Simulation summary

## SiHSi adsorbed on Rh(100)
r2SCAN+rVV10//rev-vdW-DF2 results
remark: the same calculation in rev-vdW-DF2 missed its lab check; an adsorbate has partly split
formation energy relative to SiH4(g) and H2(g): -5.07 eV